compound & symmetry & theory & remark & result \\
\hline
potassium lithium zinc telluride KLiZnTe$_{2}$ & #12 & HSE06 & - & theoretical smallest direct gap 2.376 eV \\
Ga$_{2}$GeO$_{5}$ & #58 & LAK & doubtful: it includes the strain energy of another functional's geometry & formation energy -2.09 eV per atom \\